Calculated properties

formula & theory & optical dielectric constant \\
\hline
γ-nickel orthosilicate & HSE06, on the structure from r²SCAN+U & 3.80 \\